Computed values

Within DFT-r2SCAN, CuMgSe2O8 (space group P21/c) is found to have an rms atomic displacement of copper per Cartesian direction at 298 K of 0.098 Å, an rms atomic displacement of magnesium per Cartesian direction at 298 K of 0.087 Å, an rms atomic displacement of selenium per Cartesian direction at 298 K of 0.075 Å and an rms atomic displacement of oxygen per Cartesian direction at 298 K of 0.102 Å. Pd20Mn3P6 (space group Fm-3m) was studied in DFT-r2SCAN, where its rms atomic displacement of manganese per Cartesian direction at 298 K equals 0.121 Å, its rms atomic displacement of palladium per Cartesian direction at 298 K equals 0.099 Å and its rms atomic displacement of phosphorus per Cartesian direction at 298 K equals 0.079 Å.